| Compound | Space group | System | Method | Calculated band gap [eV] |
|---|---|---|---|---|
| Ag2PbGeTe4 | No. 40 | -2.4% equibiaxial strain in (001) | optB88-vdW | 0.5 |
| Sc2InYN4 | No. 123 | - | PBE | 0.4 |
| Sn2BiNbO6 | No. 25 | with the lattice vectors of Pb2BiNbO6 | HSE06@PBE | 2.6 |
| AuAg2CuIn12 | No. 25 | +0.8% equibiaxial strain in (100) | r2SCAN | 0.0 |
| Pt2Pb7Sn | No. 8 | -0.5% equibiaxial strain in (001) | PBEsol | 0.0 |
| HfGeSi4O12 | No. 5 | at 6 GPa | PBEsol | 4.6 |
| RuCoNiSi6 | No. 156 | ε_[1-100] = -2%, uniaxial | PBEsol | 0.0 |
| ScBP2 | No. 164 | ε_[0001] = -1.5%, uniaxial | PBE+D3(BJ) | 0.0 |